DFT results

Fe$_{2}$WAl (Fm$\bar{3}$m) by r2SCAN meta-GGA => closest Fe–Al contact distance 2.55 Å, closest Fe–W contact distance 2.55 Å
Ba$_{3}$Pd$_{2}$Au$_{3}$ (Cmcm) by r2SCAN meta-GGA => average atomic basin volume of barium from Bader analysis 27.7 Å³, average atomic basin volume of palladium from Bader analysis 26.8 Å³, average atomic basin volume of gold from Bader analysis 31.8 Å³
Ta$_{3}$MnAl$_{2}$C (Fd$\bar{3}$m) by r²SCAN with spin–orbit coupling => spin contribution to the magnetization 0.27 T
Ca2ZnMnO5 (Cmc21) by r²SCAN+U => incompressibility 101 GPa
C$_{14}$H$_{18}$N$_{2}$O$_{3}$S (P$\bar{1}$) by r²SCAN+rVV10 shifted to the HSE06 gap => direct optical absorption onset E$_{onset}$ at 1 μm⁻¹ 3.65 eV, calculated absorption onset relative to the band gap 0.06 eV, direct optical absorption onset E$_{onset}$ at 10 μm⁻¹ 3.95 eV, α$_{direct}$ at λ = 589 nm 0.00 per μm, η$_{max}$ of an ideal 0.5 μm thick solar cell (direct transitions only) 0.7 %
Ti$_{2}$CrIr$_{2}$AuAl$_{2}$ (P$\bar{4}$m2) by r2SCAN meta-GGA => DOS at E$_{F}$ 0.47 per eV per atom
Mg$_{2}$Pd$_{5}$ZnSi$_{2}$ (P4/mbm) by r2SCAN meta-GGA => free-carrier plasma energy without interband screening 4.36 eV, minimum unscreened plasma energy over polarizations 3.72 eV, lowest plasmon excitation energy 17.28 eV, negative of the ratio of the real to the imaginary part of the permittivity at 633 nm 0.67, solar-weighted absorptance of an optically thick sample 35 %, fraction of daylight transmitted by a 10-nm-thick film 40 %
K$_{2}$AgPdF$_{6}$ (Fm$\bar{3}$m) by r2SCAN meta-GGA => wavelength at the reflectance minimum 750 nm, dip reflectivity R$_{dip}$ 4 %